{"compound": "NaCdAs", "space_group": "P4/nmm", "method": "r2SCAN meta-GGA", "relative energy of the half-Heusler form [meV per atom]": 4}
{"compound": "BeLiP", "space_group": "P6_3/mmc", "method": "r2SCAN meta-GGA", "relative energy of the half-Heusler form [meV per atom]": 50}